{"compound": "bare W(110)", "system": "reaction Hf(MeCp)2Me(OMe) → C14H19HfO* + H* (by C-H scission; Hf(MeCp)2Me(OMe) = methoxo(methyl)bis(methylcyclopentadienyl)hafnium) at a full inhibitor layer of butanal (bound by butanal → C4H7O* + ½ H2; 4.0 per nm²), 1.48 nm² cell", "method": "r²SCAN+rVV10", "transition-state C–H distance (reacting atoms) [Å]": 2.03, "transition-state H–W distance (reacting atoms) [Å]": 1.88, "transition-state C–W distance (reacting atoms) [Å]": 3.77}